Calculated properties

r2SCAN+rVV10 gives Zn0.67Mg0.33O (wurtzite, [V_O] = 4.17% of O sites, uncompensated) (fully relaxed Zn32Mg16O46 supercell, one special quasi-random structure) (remark: not checked against measurements) an a lattice parameter of 3.221 Å and a c-axis lattice constant of 5.107 Å.

LDA predicts that zinc blende Al0.67Sc0.33N doped with 8.33% Y on the cation sites (fully relaxed Al28Sc16Y4N48 supercell, one special quasi-random structure) (remark: not checked against measurements) has an a lattice parameter of 4.563 Å.

r2SCAN predicts that yttrium-doped wurtzite Al0.75Sc0.25N (16.7% of cation sites) ((0001) film, -2% epitaxial strain, one Al28Sc12Y8N48 SQS supercell) (remark: not checked against measurements) has an a lattice parameter of 3.287 Å and a c-axis lattice constant of 5.204 Å.

LDA gives rs-AlN with 4.17 cation% Ca and 2.08 cation% Ta (fully relaxed Al45Ca2TaN48 supercell, one special quasi-random structure) (remark: not checked against measurements) an a lattice parameter of 4.061 Å.